DFT results

DD-PBE0 on HSE06 geometries run on 4H-silicon carbide, Y(Si) center, 4H polytype, charge 0, spin 1/2, on the quasi-cubic site of Si, about Cs symmetry, nucleus: C with 4 Si at 1.91 to 1.95 Å and 1 Y at 2.91 Å, 3.2 Å from the atom with the most spin finished: isotropic HFCC for ¹³C = 0.76 MHz, ¹³C anisotropic hyperfine parameter b (A∥ = a + 2b) = 3.24 MHz, net unpaired spin inside the atomic Voronoi polyhedron = 0.029 electrons
r2SCAN on HSE06 geometries run on cubic diamond (carbon), Cu(C) center, charge +1, spin 1, about C3v symmetry, nucleus: C with 4 C at 1.53 to 1.55 Å, 3.86 Å from the atom with the most spin, mean of 3 alike (remark: in a test radical the isotropic part was over 25% off the all-electron value) finished: isotropic HFCC for ¹³C = 10.9 MHz, ¹³C anisotropic hyperfine parameter b (A∥ = a + 2b) = 2.02 MHz